Calculated properties

We ran HSE on the N-N pair (N_O–N_O) in α-quartz SiO2 (P3221) (remark: the host may rearrange around N_O–N_O(+2)) and found that its association energy ((N_O-N_O) (q = +2) from N_O (q = +1) + N_O (q = +1), positive = bound) is 1.77 eV.
We ran HSE on the S-N pair (S_O–N_O) in m-HfO2 (remark: a level of N_O–S_O may be missing) and found that its association energy (EF at midgap, positive = bound) is 0.27 eV, its association energy (EF at the CBM, positive = bound) is 0.01 eV and its association energy (neutral defects, positive = bound) is 0.64 eV.
We ran r²SCAN on Cd on Ga's site next to a vacancy of Ga in wurtzite GaN (P63mc) (remark: Cd_Ga–v_Ga(+1) can rearrange into a lower defect; the host may rearrange around Cd_Ga–v_Ga(+1); Cd_Ga–v_Ga can rearrange into a lower defect) and found that its association energy ((Cd_Ga-V_Ga) (q = +1) from Cd_Ga (q = 0) + V_Ga (q = +1), positive = bound) is 1.05 eV.
When the Mg-F pair (Mg_Ga–F_O) in monoclinic Ga2O3 is calculated with r²SCAN, the association energy ((F_O-Mg_Ga) (q = +1) from F_O (q = +1) + Mg_Ga (q = 0), positive = bound) is 0.42 eV and the association energy ((F_O-Mg_Ga) (q = 0) from F_O (q = +1) + Mg_Ga (q = -1), positive = bound) is 0.74 eV.